First-principles data

Task: estimate the HISS result for CaMg2P2O8 (P-3).
Answer: me* 0.53 m_0